Computed values

| Compound | Symmetry | Case | Theory | Remark | Result |
|---|---|---|---|---|---|
| HfSiO4 | I41/amd | La on Hf's site next to Y on Hf's site, in its lowest form at each charge | hybrid DFT (HSE06) | the supercell may bias an open shell's anisotropy; not checked against measurements | change in formation energy at a hydrostatic volume change of -1.5% (charge 0) 590 meV; change in formation energy at a hydrostatic volume change of +1.5% (charge 0) -587 meV; change in formation energy at -2% biaxial strain in the (001) plane (charge 0) 905 meV; change in formation energy at +2% biaxial strain in the (001) plane (charge 0) -863 meV; change in formation energy at -1% strain under uniaxial stress along [100] in the most favourable orientation (charge 0) 210 meV; change in formation energy at +1% strain under uniaxial stress along [100] in the most favourable orientation (charge 0) -221 meV |
| diamond-cubic Ge | Fd-3m | Al on Ge's site next to N on Ge's site, at the measured lattice, charge 0, C3v symmetry, atom: the defect's N, with 1 Al and 3 Ge as neighbours | DFT (r2SCAN) | - | single-atom (Einstein) wavenumber (stiffest axis, with all other atoms held) 463 cm-1; single-atom (Einstein) wavenumber (middle axis, with all other atoms held) 369 cm-1; single-atom (Einstein) wavenumber (softest axis, with all other atoms held) 368 cm-1 |
| bare anatase TiO2(101) | - | O atom (bonded to Ru, and to Ti of the surface; one of 2 alike) of intact adsorbed RuO4, coverage 0.86 per nm² | r2SCAN ΔSCF on r2SCAN+rVV10 geometries | not checked against measurements; less sure, as electrons probably drifted into a level that the hole pulls down | core-level O 1s binding-energy shift (relative to O bonded to Ru in gaseous RuO4) -1.30 eV; final-state (screening) part of the O 1s shift (relative to O bonded to Ru in gaseous RuO4) -2.08 eV |
| amorphous multicomponent oxide with In, Ga and Zn cations in a mole ratio of 2:1:2 | - | H atom (neighbours In at 1.79 Å (which has 5 O), In at 1.98 Å (5 O); nearest O at 2.47 and 2.52 Å) at an O vacancy with one H 3.8 Å away (charge 0; as H on metal; the missing O was bonded to 2 In and 1 Zn; the metals nearest to the vacant site are Zn at 1.6 Å, Ga at 1.8 Å, Zn at 2.2 Å, Zn at 3.1 Å and In at 3.1 Å) | DFT (r2SCAN) | not checked against measurements; a learned potential made the glass; this form is never the stable one in HSE06 | isotropic ¹H hyperfine coupling 10.3 MHz; principal ¹H hyperfine value (smallest in size) 9.4 MHz; principal ¹H hyperfine value (middle in size) 9.7 MHz; principal ¹H hyperfine value (largest in size) 11.9 MHz |
| AlSb | No. 216 | sulfur-for-antimony substitution (S_Sb), charge +1, no free-carrier scattering, 1e20 defects/cm³, 300 K, relaxation-time approximation | PBEsol (partly with r2SCAN force constants) + T-matrix and Boltzmann transport | the same calculation in r2SCAN missed its lab check on dopants that give free carriers; the defect's scattering is probably a little low | phonon frequency (below which 50% of the heat is carried) 1.1 THz; phonon mean free path (below which 50% of the heat is carried) 670 nm |
| amorphous InZnO_x (In/Zn = 5/1) | - | O atom (bonded to 3 In and 1 Zn; 3.98 Å from the defect) at interstitial H (charge -1; as a hydroxyl; nearest metals Zn at 2.3 Å, Zn at 2.6 Å, In at 2.7 Å, In at 2.7 Å and In at 3.0 Å) | DFT (r2SCAN) | such values missed their lab check; a learned potential made the glass; it may ionize in a larger cell; metals trap two of the electrons, and in HSE06 such forms are almost never as stable as charge +1; includes a lasting rearrangement of the glass | quadrupole coupling C_Q of ¹⁷O 2.03 MHz; field-gradient asymmetry η 0.80 |
| HfZrO4 | Pc | Cr on Hf's site, polar orthorhombic phase, Hf and Zr in alternate (001) planes, charge 0, spin 1, about C1 symmetry, nucleus: Zr with 7 O at 2.04 to 2.33 Å, 3.34 Å from the atom with the most spin | PBEsol on HSE06 geometries | not checked against measurements | quadrupole coupling eQVzz/h of ⁹¹Zr 21.9 MHz |
| post-reaction complex for the gas-phase ligand metathesis InF3 + Ga(CH3)3 → In(CH3)F2 + Ga(CH3)2F | - | singlet | PW6B95-D3(BJ)//ωB97X-D3(BJ) | not checked against measurements | enthalpy at 298 K relative to the separated reactants -277.9 kJ/mol |
| C | No. 227 | pair made of a substitutional tin dopant and a substitutional nitrogen dopant (Sn_C–N_C), charge 0, spin 1/2, about Cs symmetry, nucleus: C with 4 C at 1.54 to 1.55 Å, 2.52 Å from the atom with the most spin, mean of 2 alike | hybrid DFT (HSE06) | - | isotropic ¹³C hyperfine coupling a 12.5 MHz; axial ¹³C hyperfine coupling b (A∥ = a + 2b) 1.24 MHz; net spin on the atom (in its Voronoi cell) 0.009 electrons; net s spin on the atom (in its PAW sphere) 0.002 electrons; net p spin on the atom (in its PAW sphere) 0.005 electrons |
| an O vacancy near the interface of amorphous SiO2 on amorphous InGaZnO4 (model 2) | - | 0.5 Å into the amorphous InGaZnO4 from interface 1 | TASK | one site in one model; the glass itself may hold the carrier; includes a wider rearrangement of the stack; the same calculation in HSE06 missed its lab check | transition level above valence band of amorphous InGaZnO4 (0/-2) 2.38 eV |
| aqueous conversion of [Bi(SO4)2(H2O)6]⁻ (distorted dodecahedral, singlet, ligand bound by 2 sulfuryl O) to [Bi(SO4)2(H2O)4]⁻ (pentagonal bipyramidal, singlet, ligand bound by 3 sulfuryl O) | - | balanced by liquid water; ligand, in any protonation state: sulfate | r2SCAN-D4/SMD//B3LYP-D4 with no outer waters | not checked against measurements | standard Gibbs energy change at 25 °C 7.2 kJ/mol |
| AlNi | No. 221 | in compression along [100], other stresses relaxed | DFT (r2SCAN) | past the first instability in r2SCAN | stiffness of the softest long-wavelength acoustic wave (at 10% compressive strain) 6.2 GPa |
| borosilicate glass with four B to 15 Si (modelled as Si30B8O72) | - | reaction Si-O + NH3 → Si-NH2 + H-O of one molecule with one Si-O bond, at one 1.62 Å bond picked for a low transition state, with the attacked Si bonded to 4 O, and the leaving O to 1 B and 1 Si at an angle of 126° to the bond | r2SCAN on r2SCAN+rVV10 geometries | not checked against measurements; the glass is a bond-switching model | energy of the molecule beside the bond before it reacts (relative to the free gas and the empty glass) -0.03 eV |
| [GeCl(OH)2]- (solvent: water) | - | trigonal pyramidal, singlet | ωB97M-V/SMD//B3LYP-D4 with no outer waters | - | Wiberg bond order from Ge to Cl 0.59; lowest Wiberg bond order from Ge to hydroxide 0.71; highest Wiberg bond order from Ge to hydroxide 0.74 |
| ZrN(100) slab, initially bare, with Br surface coverage of 9.5 atoms per square nanometre | - | 0.84 nm² cell | r2SCAN+rVV10 | - | number of broken back bonds in the cell 0 |
| amorphous InZnO_x (In/Zn = 1/5) | - | Zn atom (neighbours O at 1.96, 1.97 and 1.97 Å; H at 1.63 Å; nearest metal Zn at 2.86 Å; 1.63 Å from the defect) at interstitial H (charge -1; as H on metal; nearest metals Zn at 1.6 Å, In at 1.9 Å, Zn at 2.2 Å, Zn at 3.1 Å and In at 3.2 Å) | DFT (r2SCAN) | not checked against measurements; a learned potential made the glass; usually not the lowest form at this charge; includes a lasting rearrangement of the glass; without the cell's charged background, about 0.2 eV higher per unit of positive charge; with the core hole its sign may differ | initial-state Zn 1s binding-energy shift (relative to its element's mean in the defect-free film) 0.76 eV; initial-state Zn 1s binding-energy shift (relative to the same atom without the defect) 0.55 eV |